Compound; Space group; Theory; Cell volume per atom [A^3/atom]
Ca2NiZn; Amm2; r2SCAN; 23.9
Si2Sr3Zn4; C2/m, No. 12; r2SCAN; 24.2
O4Pu3Te; P4/mmm, No. 123; r2SCAN; 17.6
O6Pb2PtPu; C2/m, No. 12; r2SCAN; 15.0
Cr2MnO6V; P1, No. 1; r²SCAN+U; 10.1
CuPtSr2; Amm2, No. 38; r2SCAN; 27.1
CaLa5Sn3; P6_3/mcm, No. 193; r2SCAN; 32.3
As2HgNa4; R-3m, No. 166; r²SCAN+rVV10; 27.6
V3OF11; P-1; r²SCAN+U+rVV10; 12.1
Br5Re; P-1, No. 2; r²SCAN+rVV10; 28.4
Ag3MgSr2; Fmmm, No. 69; r2SCAN; 28.0
GeSc6Zn23; Fm-3m, No. 225; r2SCAN; 15.6
HI2Na; Pnma, No. 62; r²SCAN+rVV10; 30.8
CsNaLiBr3; Cmcm; r²SCAN+rVV10; 30.6
YNi3Si2; C2/m; r2SCAN; 13.9
RbCe2AgSe4; Cmcm; r²SCAN+rVV10; 29.5
AsBiTi2Zr2; I4mm, No. 107; r2SCAN; 19.7
FOP; Pna2_1, No. 33; r²SCAN+rVV10; 15.8
Ag5Ba16Pt3; Cm, No. 8; r2SCAN; 49.5
Mg3Ru3Ge2Si; P-62m; r2SCAN; 14.9
K2Tl12O7; P-3; r²SCAN+rVV10; 22.7
Ba2S7Si2Zn; C2/c, No. 15; r²SCAN+rVV10; 25.1
PaCm4O10; I4/mmm, No. 139; r2SCAN; 13.3
LaPd2Zn; Pnma, No. 62; r2SCAN; 19.5